Calculated properties

We ran HSE06 on a substitutional Fe impurity at the La site (Fe_La) in A-La2O3 (charge +3, spin 2, about C1 symmetry, nucleus: O with 1 Fe at 1.70 Å and 3 La at 2.65 to 2.94 Å, 1.7 Å from the atom with the most spin) (remark: this charge is never the stable one; a lower, rearranged state exists) and found that its isotropic ¹⁷O hyperfine constant A_iso is -9.50 MHz, its uniaxial hyperfine constant b of the oxygen-17 nucleus (A∥ = a + 2b) is 9.77 MHz, its ¹⁷O quadrupole coupling constant is -6.95 MHz, its η is 0.42, its local spin population from Voronoi analysis is 0.120 electrons and its s-projected spin magnetization within the atom's PAW sphere is 0.005 electrons. When Ca on Al's site next to interstitial Cu in alpha-Al2O3 [R-3c] (charge -1, spin 1/2, about C3 symmetry, nucleus: O with 4 Al at 1.80 to 2.00 Å, 4.42 Å from the atom with the most spin, mean of 3 alike) is calculated with HSE06 (remark: this charge is never the stable one), the isotropic ¹⁷O hyperfine constant A_iso is -10.5 MHz, the uniaxial hyperfine constant b of the oxygen-17 nucleus (A∥ = a + 2b) is -0.59 MHz, the local spin population from Voronoi analysis is 0.005 electrons, the s-projected spin magnetization within the atom's PAW sphere is 0.001 electrons and the atomic p spin population ρp (PAW sphere) is 0.002 electrons. When a substitutional Mo impurity at the Sn site (Mo_Sn) in rutile SnO2 (charge 0, spin 1, about C2h symmetry, nucleus: O with 1 Mo at 2.01 Å and 2 Sn at 2.09 Å, 2.01 Å from the atom with the most spin, mean of 2 alike) is calculated with PBEsol on HSE06 geometries (remark: not a gapped ground state in this method), the isotropic ¹⁷O hyperfine constant A_iso is -0.64 MHz, the uniaxial hyperfine constant b of the oxygen-17 nucleus (A∥ = a + 2b) is 1.45 MHz, the ¹⁷O quadrupole coupling constant is 3.87 MHz and the local spin population from Voronoi analysis is 0.012 electrons. When the complex formed by a substitutional B impurity at the Si site and an interstitial Na atom (B_Si–Na_i) in alpha-quartz SiO2 [P3221, no. 154] (charge -1, spin 1/2, about C1 symmetry, nucleus: O with 2 Si at 1.60 to 1.66 Å, 1.66 Å from the atom with the most spin) is calculated with r2SCAN on HSE06 geometries (remark: this charge is never the stable one; in a test radical the isotropic part was over 25% off the all-electron value), the isotropic ¹⁷O hyperfine constant A_iso is -59.4 MHz and the uniaxial hyperfine constant b of the oxygen-17 nucleus (A∥ = a + 2b) is -2.54 MHz.